At the ωB97X-D3(BJ) level, gaseous HfCp2H (name: bis(cyclopentadienyl)hydridohafnium) shows a Hirshfeld charge on the Hf atom of 0.35 e, a Hirshfeld charge on each cyclopentadienyl ligand of -0.07 e, a Hirshfeld charge on the lone H on the central Hf of -0.22 e, a Hirshfeld spin population on the Hf atom of 0.72, a Hirshfeld spin population on each cyclopentadienyl ligand of 0.14 and a Hirshfeld spin population on the lone H on the central Hf of 0.00. At the r²SCAN+rVV10 level, a gain peak (mostly the symmetric Si-H stretch of SiH2 bonded to C and Si) in the infrared difference spectrum (after less before, reacting groups only, field normal to the surface, 20 cm-1 line width) of the step SiH3CH3(g) → SiH2CH3* + H* (at an adatom and the nearest rest atom (bare Si and bare Si)) on clean Si(111)-2×2 with adatoms (1.5 nm² surface cell) (remark: not checked against measurements; this method's intensities are noisy on Si and Ge, and weak ones by twofold or more; the product may have lower forms) shows an infrared intensity gained (per cell, as that of one line of the same height) of 6.4 km/mol.